Crystal	System	Functional	Shortest Hf-O bond distance [Å]	Length of the longest hafnium–oxygen bond [Å]	Substrate–adsorbate bond distance d(Hf–N) [Å]
hydroxylated monoclinic HfO$_2$($\bar{1}$11) surface (2.3 terminal OH/nm², 2.3 bridging OH/nm²)	surface Hf atom (bonded to 6 O, and to N of the adsorbate; 1.8 Å below the adsorbate-free surface's top heavy atom) beside intact adsorbed 1,2,4-triazole, adsorbate coverage of 0.76 per nm²	r2SCAN+rVV10	2.06	2.23	2.34